crystal & space group & system & functional & remark & result \\
\hline
BiSbSTe2 & - & ultrathin sheet & PET-OMAD-S+D3(BJ) (machine-learned potential) & - & formation energy -0.15 eV per atom \\
CsKSn2P2 & P3m1 & 1 + 1 superlattice & PET-OMAD-S (machine-learned potential) & - & elastic Debye temperature 201.5 K \\
ordered InSe0.5S0.5 & - & ultrathin sheet, bilayer, one layer rotated by 180°, Se directly above In & DFT (LDA) & - & calculated smallest direct gap 1.072 eV \\
CsMgBr3 & P63/mmc & - & vdW-DF-cx & - & electron effective mass 0.29 electron masses \\
MoSTe & - & sheet & DFT (LDA) & doubtful & ionization energy 4.71 eV \\
HCdOBr & P63mc & - & DFT-PBEsol & - & density 5.433 g/cm³; mean distance to the nearest neighbour 1.754 Å; lattice constant a 3.733 Å; lattice constant c 10.60 Å; mean distance from Br to its 6 nearest neighbours 2.793 Å \\
NaAgCl2 & Pmmn & 2:2 superlattice & DFT-PBEsol & - & volume 21.0 Å³ per atom \\
Cd3ZnS2Te2 & Pm & - & PET-MAD-S 1.6 (machine-learned potential) & - & formation energy -0.64 eV per atom \\
WSeTe & - & ultrathin sheet, bilayer, 0° twist, Te atop Se & BLYP & doubtful & electron affinity 4.35 eV \\
Ag2MnCoO4 & P-3m1 & 1:1 superlattice & DFT-PBEsol & - & density 7.475 g/cm³; mean distance to the nearest neighbour 1.968 Å; lattice constant a 2.836 Å; lattice constant c 12.55 Å; mean distance from Co to its 6 nearest neighbours 1.893 Å; mean distance from Mn to its 6 nearest neighbours 1.931 Å \\
Sn3S2Se & P-3m1 & - & DFT-PBE & - & formation energy -0.41 eV per atom \\
carbon & - & ultrathin sheet, parallel-stacked bilayer, C on top of C & rVV10 & - & binding energy of the two layers 0.310 J/m² \\